Simulation summary

| formula | space group | system | theory | total spin moment per cell [Bohr magnetons] | largest on-site spin moment [Bohr magnetons] |
|---|---|---|---|---|---|
| monoclinic Ag2 O3 Se1 | P21/c | Ga_Se, 1 in every 8 substituted | r²SCAN | 1 | 0.248 |